rocksalt rubidium bromide (#225), under an applied pressure of 4 GPa
functional: revTPSS
directionally averaged hole effective mass (harmonic mean): 1.158 m0

HfTiO4 (I41md), +1.5% biaxial strain in the (001) plane
functional: GGA-PBEsol
directionally averaged hole effective mass (harmonic mean): 2.829 m0
total energy per atom referenced to zero strain: 5.491 meV per atom
mean in-plane stress (negative in compression): 5.308 GPa

gallium aluminum oxide GaAl3O6 (#146), shear strain of +1.8% between the [11-20] and [0001] directions
functional: GGA-PBEsol
remark: doubtful
directionally averaged hole effective mass (harmonic mean): 1.727 m0

15R-silicon carbide, (0001) in-plane biaxial strain of +0.5%
functional: GGA-PBEsol
directionally averaged hole effective mass (harmonic mean): 0.615 m0
total energy per atom referenced to zero strain: 0.949 meV per atom
mean in-plane stress (negative in compression): 2.923 GPa
experimental value: unstrained SiC (α, hexagonal, P63mc): hole mass 1 m_e

As2GeOSi (#9), (100) in-plane biaxial strain of -2.4%
functional: LDA
directionally averaged hole effective mass (harmonic mean): 0.443 m0

AlB3N4 (#44), under an applied pressure of 3 GPa
functional: GLLB-SC
remark: doubtful
directionally averaged hole effective mass (harmonic mean): 1.203 m0

Ge3O8Si (#10), under an applied pressure of 10 GPa
functional: vdW-DF-C09
directionally averaged hole effective mass (harmonic mean): 1.237 m0

magnesium hafnium tin oxide Mg4HfSnO8 (#10)
functional: SCAN
remark: doubtful
directionally averaged hole effective mass (harmonic mean): 1.500 m0

lead lanthanum niobium oxide Pb2LaNbO6 (#12), (010) in-plane biaxial strain of +0.5%
functional: GGA-PBE
remark: doubtful
directionally averaged hole effective mass (harmonic mean): 0.890 m0

potassium cadmium fluoride (#221), with the lattice vectors of KZnF3
functional: WC
remark: doubtful
directionally averaged hole effective mass (harmonic mean): 0.850 m0

H2KNaTe2 (#6)
functional: GGA-PBE
directionally averaged hole effective mass (harmonic mean): 0.648 m0

GaAlAs2 (P3m1), at 1 GPa
functional: PBE+D4
directionally averaged hole effective mass (harmonic mean): 0.150 m0